DFT results

Q: What does optB88-vdW//r2SCAN+rVV10 give for the reaction O-H* + Ru(chd)(CO)3 → O-Ru(CO)3(chd·H)* (Ru(chd)(CO)3 = tricarbonyl(1,3-cyclohexadiene)ruthenium) at a full inhibitor layer of bis(dimethylamino)dimethylsilane (bound by SiMe2(NMe2)2 + H* → SiC4H12N* + C2H7N; 2.1 per nm²), less one molecule per cell, on amorphous SiO2 with 4.1 OH per nm² (1.45 nm² cell) (remark: not checked against measurements; an unconfirmed saddle; one patch of a glass that a learned potential made; the reference layer relaxed to a lower form; the slab has a lower form)?
A: The ETS relative to the separated reactants is 0.39 eV, the activation barrier relative to the adsorbed state is 1.32 eV and the ΔETS, inhibited minus uninhibited surface, each at its best site is 0.74 eV.